DFT results

Task: estimate the LAK result for Ti7HfN8 (P2/m, #10).
Answer: theoretical band gap 0.00 eV

Q: What does GFN1-xTB (tight binding) give for Al4NPAs2 (Cm, #8) (-1.5% isotropic strain within the (001) plane)?
A: The strain-induced change in total energy is 3.026 meV/atom and the average in-plane stress (tensile positive) is -1.698 GPa.

Q: What does LDA give for Co6NbTa (P4/mmm, #123) (uniaxial [100] strain of -2%)?
A: The V/N is 11.2 A^3/atom.

Q: What does r2SCAN+D3(BJ) give for GaInSc2O6 (R3, #146) (uniaxial [1-100] strain of +3%)?
A: The static εr is 16.7.